First-principles data

## a-InGaZnO (In:Ga:Zn = 3:1:1) with one O atom replaced by N, on O site, pre-defect bond distances 1.87 Å to Ga and 2.18/2.25/2.30 Å to In, EC − EF = 0, w.r.t. ½N2 and ½O2
DFT-HSE06 results
remark: a learned potential made the glass; not checked against measurements, and a related check on crystals missed; one site in one model
energy required to form the defect in charge state +1: 5.91 eV
energy required to form the defect in charge state -1: 3.98 eV

## interstitial H near the a-HfO2/a-InGaZnO4 interface, 1.0 Å inside a-InGaZnO4 from interface 2, coordinated by 1 O (q = +1) or by 1 Hf and 2 Zn (q = -1)
DFT-r2SCAN results
remark: one site in one model; one charge is only metastable; the same calculation in HSE06 missed its lab check
ε(+1/-1) − E_VBM, a-InGaZnO4: 3.15 eV

## amorphous phase of In-Ga-Zn-O with 4:2:3 cation stoichiometry, O atom (of those within 4 Å) whose 1s level changes most at an O vacancy (charge +2)
r²SCAN ΔSCF results
remark: not checked against measurements; a learned potential made the glass; without the cell's charged background, about 0.2 eV higher per unit of positive charge; some sites aren't minima in HSE06; some sites include a lasting rearrangement of the glass
O 1s core-level shift (CLS) averaged over 21 sites and referenced to the mean O binding energy in the defect-free film: 0.46 eV
O 1s core-level binding energy shift relative to the O average in the defect-free film (minimum over 21 sites): -0.97 eV
O 1s chemical shift with respect to the average O 1s binding energy in the defect-free film, highest of 21 sites: 1.48 eV
average O 1s chemical shift for oxygen bonded to 2 In, 1 Ga and 1 Zn (3 sites, relative to the mean oxygen binding energy in the defect-free film): 0.80 eV
mean O 1s binding-energy shift of the 3 sites coordinated by 3 In and 1 Zn, referenced to the mean for O in the defect-free film: 0.13 eV

## a-SiO2 with OH coverage of 4.1 nm⁻², C atom (in a molecule with no bond to the surface; bonded to 2 H and 2 C; 0.9 Å below the adsorbate-free surface's top heavy atom) of intact adsorbed HexSH, adsorption density 0.69 nm⁻²
r²SCAN ΔSCF on r²SCAN+rVV10 geometries results
remark: its lab check passed, but had no case like this; one small patch, and a learned potential made the glass; the surface is metastable, as it has a lower form
carbon 1s ionisation energy referred to the adsorbate-free surface's vacuum level after calibration against a single measured line: 290.02 eV

## dissociation of adsorbed CH3CH into adsorbed CH3C and H on Rh(111)
harmonic transition-state theory on RPBE//rev-vdW-DF2 results
log10(kf/s⁻¹) at 200 °C: 13.0
log10(kf/s⁻¹) at 300 °C: 13.1
log10(kf/s⁻¹) at 400 °C: 13.1
log10 of the site-normalized backward rate constant in s⁻¹ at unit coverages, 300 °C: 6.1

## bare Cu(111) slab, surface Cu atom (bonded to 9 Cu, and to P of the adsorbate; 0.1 Å above the adsorbate-free surface's top heavy atom) beside intact adsorbed PMe3, adsorption density 1.14 nm⁻²
r²SCAN on r²SCAN+rVV10 geometries results
Bader charge on Cu in the ground state: 0.01 e
Bader charge on Cu in the core-hole state, including the charge of the hole: 0.51 e

## 4H-silicon carbide, O at an interstitial site adjacent to a B-on-C substitution, 4H structure, net charge -1, Cs-symmetric geometry
DFT-r2SCAN results
oxygen–boron bond distance in the defect center: 1.432 Å
net μ_spin: 0 μ_B

## monolayer MoS2, with one top S in 16 missing, etch step HF(g) → F (on 1 Mo) + H (on 2 Mo) (HF splitting its H-F bond, starting over Mo and S), in-plane cell area of 1.40 nm²
r²SCAN+rVV10 results
Δμz per cell (TS − initial surface, z pointing out of the surface): -0.05 e Å
outward supercell dipole with surface-bound products minus that of the starting surface: -0.07 e Å

## amorphous Al2O3 with 7.2×10¹⁴ OH/cm², MoF6 adsorbed on a full inhibitor layer of (dimethylamino)trimethylsilane (bound by SiMe3(NMe2) + H* → SiC3H9* + C2H7N; 2.7 per nm²), less one molecule per cell,, in-plane cell area 1.11 nm², pressure of the gas 10 Pa
transition-state theory on HSE06-D3(BJ)//r²SCAN+rVV10 results
remark: not checked against measurements; one patch of a glass that a learned potential made; the slab has a lower form; with estimated vibrations
base-10 logarithm of the equilibrium fractional coverage of the intact adsorbate at 400 °C, without reactions: -7.0

## a Si dangling bond (backed by two Ge and one Si) near the interface of HfO2/SiO2 on Si0.75Ge0.25(001) strained to Si, 0.6 Å into the Si0.75Ge0.25 from interface 4, the lower (001) face of Si0.75Ge0.25 against SiO2, total charge +1, reaction: Si-H + H on an anion → bare Si + H2
HISS results
remark: one path at one site in one model; an end point may not be fully relaxed; the path dips below its end; the same calculation in HSE06 missed its lab check
reverse activation energy: 0.51 eV
reaction energy, ΔE: 0.06 eV

## an interstitial O2 molecule in amorphous In-Ga-Zn oxide (In:Ga:Zn = 3:2:1), at a site beside a void where it rests at charge 0 as a triplet O2 molecule, with O bonded to no metal, and O bonded to no metal, Fermi level at the conduction band minimum, against O2 gas
HISS results
remark: a learned potential made the glass; not checked against measurements, and a related check on crystals missed; without dispersion; one site in one model
energy required to form the defect in charge state 0: 1.29 eV
energy required to form the defect in charge state -1: 0.25 eV
energy required to form the defect in charge state -2: -0.03 eV

## nitrogen-on-oxygen substitutional defect in In2O3 (amorphous), in the 0 charge state, where nitrogen bonds to indium atoms at 2.07, 2.14 and 2.18 Å
DFT-r2SCAN results
remark: a learned potential made the glass
q_Bader of that N: -1.05 e